Simulation summary

| crystal | symmetry | system | theory | result | experiment |
|---|---|---|---|---|---|
| Na<sub>4</sub>SnS<sub>4</sub> | P-42<sub>1</sub>c | - | r2SCAN | average volume per atom 24 Å3/atom | - |
| Hf20Si12B | P2/m | - | r2SCAN | mass density 11.01 g/cm^3; formation energy ΔE<sub>cp</sub> relative to the most competing phases 41 meV atom⁻¹; crystal binding energy relative to isolated atoms 6.54 eV per atom; density of states at the Fermi level 0.41 per eV per atom | - |
| K<sub>2</sub>Al<sub>2</sub>As<sub>2</sub>O<sub>7</sub> | P-3m1 | - | HSE06 | calculated min. direct gap 5.73 eV | - |
| CrSi2-type NbGe<sub>2</sub> | - | - | r2SCAN | formation energy from the elements -0.3 eV per atom | formation enthalpy = -87.1 kJ/mol (hexagonal, 298 K, derived from disproportionation temperature and thermodynamic data) |
| Mg<sub>30</sub>NbVO<sub>32</sub> | P4/mmm | - | r2SCAN+DMFT at 600 K, paramagnetic | largest instantaneous local magnetic moment along one axis from DMFT 2.99 Bohr magnetons; maximum persistent local moment μ<sub>loc</sub> (one Cartesian component, paramagnetic DMFT) 2.92 Bohr magnetons; paramagnetic DFT+DMFT gap 2.83 eV | - |
| β-GeTe | - | - | G₀W₀@HSE06 with spin-orbit coupling | signed inversion gap at the G0W0 level (negative when bands are inverted) 0.24 eV; G0W0 class margin 0.24 eV | - |
| SrAu<sub>2</sub>In<sub>2</sub> | Pnma | - | r2SCAN | formation energy from the elements -0.6 eV per atom | - |
| Sc<sub>3</sub>CoO | Cmcm | no spin | r2SCAN | mass density 4.54 g/cm^3; crystal binding energy relative to isolated atoms 5.31 eV per atom; density of states at the Fermi level 0.909 per eV per atom | - |
| ZrSe<sub>5</sub> | Cmcm | no spin | r2SCAN | average volume per atom 28 Å3/atom | - |
| La<sub>3</sub>Ni<sub>2</sub>Ge<sub>2</sub> | Immm | - | r2SCAN | bulk modulus 71 GPa | - |
| Ca3TeO6 | R-3 | (21-34) surface | r2SCAN | surface energy per unit area 1.2 J m⁻² | - |
| Fe<sub>3</sub>GaSi<sub>2</sub> | P2<sub>1</sub>2<sub>1</sub>2<sub>1</sub> | - | r2SCAN+rVV10 | mass density 7.04 g/cm^3; formation energy ΔE<sub>cp</sub> relative to the most competing phases 65 meV atom⁻¹; crystal binding energy relative to isolated atoms 4.75 eV per atom; density of states at the Fermi level 0.46 per eV per atom | - |